With PET-MAD-S 1.6 (machine-learned potential), we obtain for Ta5Pd2 in I4/mmm (+3.6% uniaxial strain along [100], other dimensions held) an energy relative to the unstrained cell of 12.02 meV/atom and a uniaxial stress, positive in tension of 6.075 GPa.

With HSE06, we obtain for CaFeOS in Cmc21 a density of 3.330 g/cm³, a mean distance to the nearest neighbour of 2.149 Å, a lattice constant a of 3.775 Å, a lattice constant b of 5.773 Å, a lattice constant c of 6.853 Å and a β of the conventional cell of 106.0 °.

With MACE-MPA-0 (machine-learned potential), we obtain for TiMnFe2 in P4/mmm (remark: without LO-TO splitting) a highest zone-center phonon frequency of 242 cm⁻¹.

Calculations on Y2O2Te in I4/mmm, tetragonal with EV93 yield a theoretical band gap of 1.17 eV.